compound  system  method  remark  result
adsorbed SiH2I2 on bare Mo(110)  coverage 0.89 per nm², reacted: split into Si (on Mo), 2 × H (on Mo) and 2 × I (on Mo), 2 Si-H and 2 I-Si bonds opened  r2SCAN+rVV10  -  closest bonding distance of adsorbate I to surface Mo 2.82 Å; closest bonding distance of adsorbate Si to surface Mo 2.43 Å; closest bonding distance of adsorbate H to surface Mo 1.93 Å
SiI4 adsorbed on the Si-terminated Mo3Si(110) surface  -  rev-vdW-DF2  some starts fell apart, so it may be short-lived  shortest interfacial I–Mo bond, adsorbate I to surface Mo 2.85 Å; shortest adsorbate-surface Si-Si bond length 2.50 Å; d_max(I-Si) within the adsorbate 2.77 Å
atomic I adsorbed on Mo/N-terminated β-Mo2N(001)  -  rev-vdW-DF2  -  shortest interfacial I–Mo bond, adsorbate I to surface Mo 2.98 Å
SiH2I2 on a tetragonal MoSi2(110) surface terminated by both Mo and Si atoms  -  rev-vdW-DF2  -  shortest interfacial I–Mo bond, adsorbate I to surface Mo 2.87 Å; shortest interfacial Si–Mo bond, adsorbate Si to surface Mo 2.46 Å; shortest adsorbate-surface Si-Si bond length 2.78 Å; shortest interfacial H–Mo bond, adsorbate H to surface Mo 1.78 Å; d_max(I-Si) within the adsorbate 2.81 Å; d_max(Si-H) within the adsorbate 1.87 Å